Simulation summary

Formula & Symmetry & Functional & Remark & Result \\
\hline
CaSiF6 & Fm-3m & r²SCAN+D4 & - & theoretical smallest direct gap 8.357 eV \\
orthorhombic LaInOSe$_{2}$ & #39 & GGA-PBEsol & - & theoretical VBM–CBM gap 0.84 eV \\
rhombohedral BaPdBi$_{2}$O$_{6}$ & #146 & GGA-PBEsol & doubtful: two programs disagree under PBEsol & directionally averaged hole effective mass (harmonic mean) 1.733 mₑ \\
orthorhombic ordered PbSe$_{0.25}$Te$_{0.75}$ & #65 & r²SCAN50 & - & theoretical VBM–CBM gap 2.49 eV \\